Calculated properties

With HSE06, we obtain for WZnLi4O6 (C2/m) a calculated band gap of 4.02 eV.
Calculations on aluminum selenate (P213) with r²SCAN yield a calculated band gap of 4.09 eV.